SiO2/Si(001) stack, O atom (bonded to 2 Si at 1.59 to 1.65 Å with an angle of 168°; 3.1 Å from the defect's centre; 1.0 Å into the Si from the interface) at a Si dangling bond (backed by three Si, a model of the Pb1 centre) with added O (charge +1; 0.8 Å into the Si from the interface) in a stack by PBEsol ΔSCF on HSE06 geometries (remark: atoms' shifts narrowly missed their lab check; one small model of the interface; the defect has rebonded away from its first site; a final state kept from drawing electrons into an empty level; includes this model's interface dipole) -> O 1s chemical shift from the average binding energy in the bulk-like region of the amorphous SiO2 in the absence of the defect -0.90 eV, O 1s initial-state shift with respect to the average binding energy in the interior of the amorphous SiO2 without the defect 0.50 eV, final-state contribution to the O 1s core-level shift relative to the mean line inside defect-free amorphous SiO2 -1.40 eV
Ru (P63/mmc), (0001) cleavage through a layer of substitutional Mo on Ru sites, 3.95 Mo per nm² or 1 per 4 primitive cells of the plane, neutral cell, cut between atomic planes 2.13 Å apart by PBEsol on rescaled r2SCAN geometries (remark: the same calculation in r2SCAN missed its lab check) -> change in relaxed work of separation per Mo atom (bulk-to-surface segregation energy, negative if embrittling) 0.02 eV, relative shift of the relaxed separation work from the pure-crystal value 0.2 %